| Crystal | Symmetry | Case | measured | Theory | Work function Φ [eV] |
|---|---|---|---|---|---|
| Ti2MoAl | I4/mmm | (101) surface | - | r²SCAN | 3.97 |
| lanthanum platinum borocarbide | I4/mmm, tetragonal | (112) surface | - | r²SCAN | 3.73 |
| Y₃InB | Pm3̄m, cubic | (110) surface | - | r²SCAN | 2.69 |
| CsCl-type ScPt | - | (110) surface | - | r²SCAN | 3.65 |
| YCu₂Ga₂ | I4/mmm, tetragonal | (112) surface | - | r²SCAN | 4.19 |
| TaVSi | P4/nmm, tetragonal | (112) surface | - | r²SCAN | 4.36 |
| ScNi₂Zn | Fm3̄m, cubic | (110) surface, no spin | - | r²SCAN | 3.91 |
| MgZn2-type ThTc₂ | - | (0001) surface | - | r²SCAN | 2.65 |
| Mo | Im-3m | (211) surface | work function 4.6 eV (bcc, single crystal, (211) face, clean surface, relative to the tip's average work function, probe-hole field emission microscopy) | r²SCAN | 4.09 |
| Cu3Au-type La₃In | - | (111) surface | - | r²SCAN | 3.06 |
| β1-NiZn | P4/mmm | (100) surface, no spin | - | r²SCAN | 3.99 |
| HfCu₂Si₂ | I4/mmm, tetragonal | (112) surface | - | r²SCAN | 4.68 |
| ScMgTl | Cmmm, orthorhombic | (131) surface | - | r²SCAN | 3.91 |
| VMo3 | Fm-3m | (110) surface | - | r²SCAN | 4.59 |
| YMgPt₂ | Fm3̄m, cubic | (110) surface | - | r²SCAN | 3.47 |
| WIr3 | Pm-3m | (111) surface | - | r²SCAN | 5.40 |
| YTa4C5 | I4/m | (001) surface | - | r²SCAN | 3.03 |
| Zr₃Al | Pm3̄m, cubic | (111) surface | - | r²SCAN | 4.11 |
| B19 AuCd | Pmma, orthorhombic | (011) surface | - | r²SCAN | 4.40 |
| ZrCu₂Cd | Fm3̄m, cubic | (110) surface | - | r²SCAN | 4.08 |
| antiperovskite Ba₃SnO | Pm3̄m, cubic | (211) surface | - | GGA-PBE | 2.15 |
| AuCu3-type YTl₃ | - | (110) surface | - | r²SCAN | 3.80 |
| YRh₂B₂C | I4/mmm, tetragonal | (101) surface | - | r²SCAN | 3.23 |
| D022 VPd3 | I4/mmm | (112) surface | - | r²SCAN | 4.73 |